DFT results

SnLa6S5 [C2/m] | r²SCAN+rVV10 | electric field gradient (EFG) Vzz at tin nuclei 0.86 ×10²¹ V/m² | electric field gradient asymmetry η at the tin nucleus 0.32